DFT results

Calculations on LaAu2Si2 (space group I4/mmm) with r²SCAN yield a D_calc of 9.99 g cm⁻³, a decomposition energy (negative if stable) of -33 meV atom⁻¹, an E_coh per atom of 4.72 eV atom⁻¹ and a Fermi-level density of states of 0.26 per eV per atom.

Calculations on Li4Mn3Ti5O16 (space group Cm) with r²SCAN+U yield a cell volume per atom of 10.4 Å^3/atom.

With r²SCAN, we obtain for Cu2Al2SeS3 (space group C2) a D_calc of 3.87 g cm⁻³, a decomposition energy (negative if stable) of 5 meV atom⁻¹ and an E_coh per atom of 4.21 eV atom⁻¹.

Calculations on Mn2Co2GeSi (space group Pmc21) with r²SCAN yield a cell volume per atom of 12.5 Å^3/atom.

Calculations on Cu2GeSe2S (space group Cmc21) with an optimally tuned hybrid (PBE-based) yield a short-range HFX fraction α_SR (tuned) of 24.9 % and a spread of the WF selected for tuning of 3.82 Å².

Calculations on Li2PdF6 (space group P42/mnm) with r²SCAN+rVV10 yield a formation enthalpy of -2.32 eV atom⁻¹.

Calculations on a neutral Te vacancy in YAgTe2 (space group P-421m) (Te-rich) with r²SCAN+rVV10 yield a defect formation energy of 3.09 eV.

With RPBE, we obtain for a Pd5SnSi(001) slab (space group P4/mmm) (remark: on the Pd side of (001), nearest to Pd) a DFT-RPBE H2S dissociation barrier starting from the gas-phase molecule of 0.02 eV, a ΔE‡(H2S* dissociation, RPBE) of 0.28 eV, a RPBE transition-state energy for H2S dissociation of 0.02 eV and a DFT-RPBE energy of side-by-side H2S dissociation products of -0.75 eV.

With r²SCAN, we obtain for TiWB (space group Cmcm) a D_calc of 10.95 g cm⁻³, a decomposition energy (negative if stable) of 7 meV atom⁻¹, an E_coh per atom of 6.89 eV atom⁻¹ and a Fermi-level density of states of 0.45 per eV per atom.

Calculations on an AgCd2AlTe4(101) slab (space group I-42m) with the study of adsorption in HSE06 (starting from r²SCAN+rVV10's structures) yield a HSE06 adsorption energy of CO of -0.13 eV.

Calculations on a CsNbN2(100) slab (space group I-42d) with r²SCAN+rVV10 (remark: may be polar) yield a surface energy γ of 1.98 J/m².

With r²SCAN, we obtain for Ba18Sr35PbO54 (space group P1) a D_calc of 5.50 g cm⁻³, a decomposition energy (negative if stable) of 25 meV atom⁻¹ and an E_coh per atom of 5.22 eV atom⁻¹.

Calculations on a SrPd4Bi12(310) slab (space group Im-3) with r²SCAN+rVV10 yield a work function of 4.17 eV.

With r²SCAN+rVV10, we obtain for MnPt2Se6 (space group C2/m) a calculated minimum vertical gap of the isolated monolayer minus its band gap of 0.07 eV, an isolated-layer ionization energy IE (work function if metallic) of 5.66 eV, a ΔE_vac across an isolated layer of 0.00 eV, a calculated ΔE_g (free-standing 1L − bulk) of 0.79 eV and a 2D magnetization M_2D of a freestanding layer of 8.8 μB per nm².

With r²SCAN with independent particles and HSE06's gap, we obtain for Ca2MoO5 (space group C2) (gap: HSE06, wavelength: 589, thickness: 500) a polarization-dependent absorption edge shift of 0.28 eV, an α(589 nm) of 0.00 per μm, a theoretical maximum solar cell efficiency for a film 500 nm thick of 0.0 %, an ε_∞ (IPA) of 3.84 and an Abbe number of 24.1.

With r²SCAN, we obtain for NaLaPdO3 (space group P-1) a magnetization M of 0.00 μB/atom.

With r²SCAN+rVV10, we obtain for the (221) surface of Cr3Au5 (space group Cmmm) a work function of 4.82 eV.

Calculations on NaMgP (space group P4/nmm) with HSE yield a calculated E_g of 2.42 eV.

Calculations on Sc2Zr3N4 (space group P-3m1) with GGA-PBEsol yield a cell volume per atom of 12.8 Å^3/atom.

Calculations on a dilute S solute in ZrTiC2 (space group R-3m) with r²SCAN yield an E_sol(S_C) of -2.21 eV, a heat of solution of sulfur on the carbon sublattice at the solubility limit of 0.96 eV and a misfit volume of substitutional sulfur on the carbon sublattice of 9.6 Å3.

With DD-r²SCANH with spin-orbit coupling, we obtain for SrBi2O6 (space group P-31m) a calculated E_g of 3.79 eV. When it is measured, the optical gap is 2.0 eV (diffuse reflectance).

With r²SCAN, we obtain for a Th5Ge4Se(010) slab (space group Immm) (remark: on (010), nearest to Ge and Th) a NH3 dissociation barrier relative to the adsorbed molecule at the r2SCAN level of 1.07 eV, a NH3 dissociated-state energy with the fragments next to each other (r2SCAN meta-GGA) of -0.78 eV and a transition-state energy E_TS for dissociative adsorption of NH3 (r²SCAN) of -0.054 eV.

Calculations on a PuPd8(211) slab (space group I4/mmm) with r²SCAN yield a work function of 4.35 eV.

With r²SCAN, we obtain for Y3BBr3 (space group I4132) a bulk modulus K of 45 GPa.

With r²SCAN, we obtain for SnV4O12 (space group C2) an energy of the self-trapped electron level below the conduction band edge of 1.19 eV, an electron self-trapping energy of 0.46 eV and a V-site electron polaron level below the conduction band edge of 1.19 eV.

With r²SCAN, we obtain for a Ni5Si(151) slab (space group Cmmm) a surface energy γ of 2.30 J/m².

Calculations on Cs2Th3Te6 (space group C2/m) with GGA-PBEsol yield a modulus of rigidity of 12 GPa and a Young's modulus of 31 GPa.

Calculations on Sc3Bi2Te (space group P63/mmc) with r²SCAN yield a cell volume per atom of 26.7 Å^3/atom.

With r²SCANh, we obtain for Sr15PbIn16O40 (space group P1) a calculated E_g of 2.33 eV.

Calculations on 1T-nickel ditelluride with vdW-DF-cx yield a magnetization M of 0.00 μB/atom.

Calculations on PrNiBi2 (space group P4/nmm) with r²SCAN yield a D_calc of 9.98 g cm⁻³, a decomposition energy (negative if stable) of 34 meV atom⁻¹ and a Fermi-level density of states of 0.59 per eV per atom.

Calculations on Ba2CrNbO6 (space group P63/mmc) with HSE yield a calculated smallest direct band-gap energy E_g,dir of 3.23 eV.